DFT results

Calculations on Mn6Ge2P (space group P-62m) with MACE-MPA-0 (machine-learned potential) yield a K0 of 124 GPa.

With r2SCAN, we obtain for Cr₃Au₅ (space group #65) (remark: not the ground state) a density of electronic states g(E) within roughly 0.4 eV on either side of the Fermi level of 0.568 states/eV per atom, a spin polarisation in the vicinity of the Fermi level of 43.95 %, a VRH shear modulus G of 30.55 GPa, a VRH Young's modulus of 84.66 GPa, a largest local spin magnetic moment μ_spin of 3.997 μB and a Poisson's ratio (Voigt–Reuss–Hill average) of 0.386.

With optB88-vdW, we obtain for a (001)-oriented surface of HfZrGa₂ (space group #119) (10.1 Å film) a density of electronic states g(E) within roughly 0.2 eV on either side of the Fermi level of 0.462 states/eV per atom.

Calculations on a nanosheet of Re₂SSe₂Te (space group #2) (2 layers) with vdW-DF3-opt2 yield an EA of 4.20 eV.

With r2SCAN, we obtain for Cu substituting for Pd (site 4 of 4) in YPd9In2 (space group P4/mmm) (1 in 18) an energy of substitution of 0.32 eV.

Calculations on the Nb_Mg defect in MgVO₃ (space group #63) (1 in 6) with r2SCAN (remark: doubtful: the result may have an error that comes from the set-up or the analysis) yield a calculated largest energy gap near the Fermi level of 0.716 eV.

With rVV10, we obtain for the Na_Se defect (site 2 of 2) in epsilon-InSe (space group #187) (1 in 16) an energy of substitution of 1.14 eV.

Calculations on the (100) surface of HfTi4C5 (space group I4/m) (10.3 Å film) with r2SCAN yield a surface energy of 2.54 J m⁻².

With LDA, we obtain for the (110) surface of Ir4Ni5 (space group I4/mmm) (11.0 Å film) a density of electronic states g(E) within roughly 0.2 eV on either side of the Fermi level of 1.728 states/eV per atom.

With HSE06, we obtain for the Biᵢ (q = 0) defect in Bi (space group #194) (32-atom cell, from the pure elements) (remark: doubtful: it includes the strain energy of another functional's geometry) an E_f of 0.74 eV.

Calculations on the (100) surface of Ni3Ge (space group I4/mmm) (5.4 Å film) with PBEsol yield a vacuum work function of 4.88 eV.

With r2SCAN, we obtain for In₃Sn (space group #139) a density of electronic states g(E) within roughly 0.2 eV on either side of the Fermi level of 0.438 states/eV per atom and a Fermi velocity averaged over the Fermi surface of 13.65 10⁵ m/s.

Calculations on ZrW₄Mo₅ (space group #123) with EAM (force field) yield an average volume per atom of 16.5 Å^3/atom.

With PBEsol, we obtain for the (110) surface of Zr5Fe4Co (space group P4/mmm) (4.4 Å film) a vacuum work function of 3.76 eV.

Calculations on a (112̄0)-oriented surface of Mg₂Pb₃S₃Se₂ (space group #166) (8.0 Å film) with HSE06 yield an ionization energy of 5.53 eV.

With MACE-MPA-0 (machine-learned potential), we obtain for Cs₂N₃Br (space group #127) a second-order elastic constant C44 of 3.62 GPa, a Poisson's ratio (Voigt–Reuss–Hill average) of 0.301, a longitudinal sound velocity vl (polycrystalline) of 2.462 km s⁻¹, a S-wave velocity of the polycrystalline material of 1.314 km s⁻¹ and a θD from elastic constants of 139.6 K.